Formula & Symmetry & System & Functional & Remark & Highest-frequency Γ mode without LO–TO splitting [cm^-1] \\
\hline
monoclinic Ba₃Ca₂SnS₆ & C2 & fixed Ba₃Pb₂SnS₆ cell & r²SCAN & without LO-TO splitting & 244 \\
tetragonal LaMo₂Si₂N & I4/mmm & - & SevenNet-l3i5 (machine-learned potential) & without LO-TO splitting & 709 \\
tetragonal AlHfBi & P4/nmm & - & PET-OMat-S (machine-learned potential) & without LO-TO splitting & 258 \\
rhombohedral CuGePAs & R3m & - & PET-OMat-S (machine-learned potential) & without LO-TO splitting & 347 \\
tetragonal IrCu₄Al₅ & P4/m & - & GGA-PBEsol & without LO-TO splitting & 381 \\
orthorhombic InGa₃PSb₂As & Pmm2 & ε = -3% along [001], all other strain components zero & r²SCAN & without LO-TO splitting & 323 \\
Sr3In2O5Se & P4/mmm & on the lattice of Ba3In2O5Se & HSE & without LO-TO splitting & 657 \\
orthorhombic ZrSi₂C₃ & Imm2 & - & r²SCAN & without LO-TO splitting & 798 \\
orthorhombic PdAg₅ & Cmmm & - & HSE & without LO-TO splitting & 165 \\
Pb5S4Se & R3m & on the lattice of Hg5S4Se & MACE-MPA-0 (machine-learned potential) & without LO-TO splitting & 314 \\
Rh4Bi4Se3S & R3 & +1.6% uniaxial strain along [11-20], other dimensions held & r²SCAN & without LO-TO splitting & 286 \\
tetragonal Hf₄GaSi & I422 & - & HSE & without LO-TO splitting & 306 \\
tetragonal Mg₅Au & P4/mmm & - & MACE-MPA-0 (machine-learned potential) & without LO-TO splitting & 230 \\
orthorhombic Cs₂AgTaSe₄ & Fddd & uniaxial [010] strain of +1% & GGA-PBEsol & without LO-TO splitting & 279 \\
orthorhombic Rh₄Ni & Immm & - & GGA-PBEsol & without LO-TO splitting & 233 \\
Zn6SeSTe4 & I222 & -1.6% biaxial strain in the (010) plane & Stillinger-Weber (force field) & doubtful: it relaxed to a cell whose proportions differ from the given one's by over 8%; without LO-TO splitting & 393 \\
tetragonal LiAgGa₂S₄ & I4̄2m & +2.4% biaxial strain in (001), no Poisson relaxation & LDA & without LO-TO splitting & 407 \\
cubic La₆Al₂O & Fm3̄m & - & GGA-PBEsol & without LO-TO splitting & 277 \\
HfZr2C2 & R-3m & - & PET-MAD-S 1.6 (machine-learned potential) & without LO-TO splitting & 591 \\
monoclinic AuBi₃O₆ & P2/m & - & r²SCAN & without LO-TO splitting & 602 \\
trigonal LaZrCo₂Ge₂ & P3̄m1 & - & r²SCAN & without LO-TO splitting & 241 \\
trigonal CsNaCd₂As₂ & P3̄m1 & - & GGA-PBEsol & without LO-TO splitting & 200 \\
MAX-phase Hf₂SnN & - & - & MACE-MPA-0 (machine-learned potential) & without LO-TO splitting & 345 \\
orthorhombic In₂SMoO₈ & Cmmm & - & GGA-PBEsol & without LO-TO splitting & 810 \\